Computed values

crystal	space group	system	method	remark	result
La atom inserted into amorphous ZrSiO₄	-	charge state q = +3, lowest-energy site per supercell, averaged over supercells	DFT (r2SCAN)	a learned potential made the glass	Bader charge on the La atom 2.30 e; N↑ − N↓ 0.0 μB
La atom inserted into amorphous MgAl₂O₄	-	charge state q = +3, lowest-energy site per supercell, averaged over supercells	DFT (r2SCAN)	a learned potential made the glass	Bader charge on the La atom 2.21 e; N↑ − N↓ 0.0 μB
lanthanum in place of an zirconium atom in amorphous ZrB₂	-	mean across local environments, one per site	DFT (r2SCAN)	a learned potential made the glass	Bader charge on the La atom 1.27 e; Bader volume of La 18.7 Å³; local magnetic moment of La 0 μB; minimum interatomic distance to La 2.58 Å
hexagonal La₂O₃	P3̄m1	vacancy-yttrium pair (V_O–Y_La), charge state -2, at the O site with 6 La neighbors at 2.73 Å	DFT (r2SCAN)	leaves out electrons in basins with no nucleus	Bader charge of one La atom 4.3 Å from the defect center (higher value of the 2 types at that distance) 2.06 e; Bader charge on a single O atom at 4.3 Å from the defect centre -1.38 e; net Bader charge of one lanthanum atom located 5.0 Å from the center of the defect, for the lower-valued of 2 kinds of site there 1.95 e; Bader charge of one La atom 5.0 Å from the defect center (higher value of the 2 types at that distance) 2.06 e